First-principles data

According to DFT (PBEsol), a neutral Cl interstitial in RbKTl2Cl4 (space group P2/m) (32-atom cell) has a net spin magnetic moment per cell of 1 μB and a maximum local spin moment of 0.164 μB. According to MACE-MPA-0 (machine-learned potential), the (0001) surface of Hf3ZrIn3 (space group P63/m) (10.0 Å film) has an E_surf of 1.09 J m⁻². According to DFT (r2SCAN), a neutral In vacancy (site 1 of 2) in Pt12PdIn3 (space group P4/mmm) (32-atom supercell) has a density of electronic states g(E) within roughly 0.4 eV on either side of the Fermi level of 0.876 states/eV per atom. At the DFT-LDA level, a (100) slab of CuGaAl (space group P4/nmm) (22.4 Å thick) (remark: doubtful: it includes the strain energy of another functional's geometry) shows an E_surf of 1.39 J m⁻². At the DFT-LDA level, Ir4Rh6Ni3Pt (space group P1) shows a density of electronic states g(E) within roughly 0.4 eV on either side of the Fermi level of 1.402 states/eV per atom. According to HSEsol, an ultrathin sheet of ZrSe2Br2 (space group P-1) (1L) has a calculated E_g (direct) of 2.305 eV. According to hybrid DFT (HSE06), a (100) slab of Sc3SnO (space group P4/mbm) (9.2 Å thick) has a workfunction of 2.62 eV. At the N12 level, a (110) film of Sc4RhGa3 (about 9 Å thick) shows a density of electronic states g(E) within roughly 0.2 eV on either side of the Fermi level of 0.739 states/eV per atom.